amorphous In-Ga-O with In:Ga = 1:2, O atom (bonded to 2 In and 1 Ga; 3.99 Å from the defect) at an O vacancy (charge +2; the missing O was bonded to 2 In and 1 Ga; nearest metals Ga at 2.0 Å, In at 2.1 Å, In at 2.5 Å, In at 3.0 Å and In at 3.2 Å) | DFT-r2SCAN (remark: not checked against measurements; a learned potential made the glass; without the cell's charged background, about 0.2 eV higher per unit of positive charge; with the core hole its sign may differ) | initial-state contribution to the O 1s binding energy shift from the average over O atoms in the defect-free film: -0.29 eV | O 1s binding energy shift without final-state effects, relative to the same atom in the absence of the defect: 0.02 eV